DFT results

| crystal | space group | functional | B0 [GPa] |
|---|---|---|---|
| Tm4S3 | R-3m | r2SCAN+D4 | 91 |
| zinc tin bismuth arsenide (ZnSnBiAs) | R3m | r2SCAN+rVV10 | 50 |
| perovskite WLaN3 | - | r²SCAN | 181 |
| intermetallic YPb2 | Cmcm | r²SCAN | 56 |